Computed values

According to r2SCAN meta-GGA, tetragonal La2CoZnC in P4/mmm has a volume of 21 Å³ per atom.

At the r2SCAN meta-GGA level, Ru4ZnSi3 in P4/mmm shows a volume of 12 Å³ per atom.